* PdAl2 (Fm-3m): r2SCAN plasma frequency 8.55 eV, rms Fermi velocity ⟨v_F²⟩^(1/2) 11.4 ×10⁵ m/s, figure of merit ρ0λ 7.85 ×10⁻¹⁶ Ω m²
* Ni(NH3)2Cl2 (C2/m): r2SCAN+U+rVV10 calculated E_gap 3.27 eV
* Ba2La2CoTe2O12 (R-3): r2SCAN+U conduction-band effective mass 0.92 m₀
* LiBe2PH2 (P2_1/m): r2SCAN Be–H nearest-neighbor distance 1.48 angstrom, Li–H nearest-neighbor distance 2.15 angstrom, Be–P nearest-neighbor distance 2.17 angstrom
* ZrNbGe (Pnma): r2SCAN ε2^inter(3 eV) 15, ε2^inter(5 eV) 8.6
* NaFeO2 (P4_12_12): r2SCAN average spin moment per Fe atom including induced moments 4.61 μB
* CaPbTi2O6 (Amm2): r2SCAN enthalpy of formation -2.98 eV/atom
* Sc4AlSnN2 (P-6m2): r2SCAN (remark: metallic, and in good metals electrons carry most of the heat) bulk-to-shear modulus ratio 1.40, longitudinal sound velocity 7.13 km/s, transverse elastic wave velocity vt 4.32 km/s, mean sound velocity vm 4.77 km/s, θD 557 K, glass limit of κ_lat 1.4 W m-1 K-1
* C8H18Cl3O5Pr (P-1): r2SCAN+rVV10 hole mass 4° off the a-axis 2.7 m₀, hole effective mass at 4° from the normal to the ac plane 21 m₀
* Nb5Ni (Cmmm): r2SCAN Nb–Nb nearest-neighbor distance 2.77 angstrom, Nb–Ni nearest-neighbor distance 2.77 angstrom
* Cs3Rb2InCl6 (C2/m): r2SCAN with spin–orbit coupling energy separation of the spin-split valence bands 0.00 meV, linear spin-splitting coefficient for holes 0.00 eV Å, conduction band spin-splitting energy 0.00 meV, spin-splitting coefficient αCB 0.00 eV Å
* LaRh2Bi2 (P2_1/m): r2SCAN unscreened Drude plasma energy 3.50 eV, lowest of the three principal unscreened plasma energies 2.59 eV, lowest plasmon energy 11.57 eV, solar absorptance of an opaque sample 45 %, daylight transmission at 10 nm thickness 34 %, width of the hyperbolic frequency range 0.00 eV